DFT results

1. H-covered Si(111) with one H adsorbed on each first-layer Si atom, recoil ejection of SiH from the surface, 1.15 nm² cell at 0 K, SiH group kicked as a whole at 50° from the outward normal and a random open azimuth, 3 Si-Si bonds to the surface, its Si 1.50 Å below the highest atom: DFT-r2SCAN mean length of its Si-Si bonds to the surface (before the kick) 2.35 Å, Si-H bond length within the group (before the kick) 1.50 Å, total Bader charge of the group (before the kick) 0.05 e